Calculated properties

| crystal | system | functional | remark | E_seg vs. substitutional solute in bulk Mo (E_seg < 0: segregation favored) [eV] |
|---|---|---|---|---|
| Bi at the Σ5 (001) twist grain boundary in bcc Mo | solute swapped for a Mo atom 1.7 Å from the plane of the boundary, one per 0.99 nm² of boundary area | r2SCAN meta-GGA | this method missed its lab check | -1.15 |
| S at the coincidence interface of Mo(110) with two sheets of graphene | substituting on the most compressed Mo site, one solute atom per 1.12 nm², matched at 16:22 surface cells, rotated by 6.2°, graphene strained by -0.1% and -2.6% | r²SCAN+rVV10 | not checked against measurements; an idealized interface, with no sites tried inside the graphene | -2.01 |